MgI2 (magnesium diiodide) in R-3m, No. 166, (0001) in-plane biaxial strain of +3%, no out-of-plane cell relaxation
functional: PBEsol+D3(BJ)
energy relative to the unstrained cell: 11.83 meV/atom
mean in-plane stress, positive in tension: 1.847 GPa

Mg2ZnO3 in P-3m1, No. 164, -0.5% axial strain in the [0001] direction
functional: r2SCAN meta-GGA
volume: 9.4 Å³ per atom

Zn2SSe in R3m, No. 160, P = 1 GPa
functional: DFT (PBE)
hole mass (harmonic mean over directions): 0.304 m_e

ZrWMo4N6 in P3m1, No. 156, P = 4 GPa
functional: rev-vdW-DF2
density of states within about 0.4 eV of the Fermi level: 0.409 states/eV per atom

Bi2Al2As3Br3, ultrathin sheet
functional: optB86b-vdW
computed smallest direct gap: 0.922 eV

CdAlInTe4 in I-4, No. 82
functional: PET-MAD-S 1.6 (machine-learned potential)
bulk modulus: 27 GPa

ScBiRu2O6 in P4/mmm, No. 123
functional: DFT (PBE)
remark: doubtful: it includes the strain energy of another functional's geometry
formation energy: -1.06 eV per atom

Mg3SeTe2 in C2/m
functional: r2SCAN meta-GGA
volume: 24.3 Å³ per atom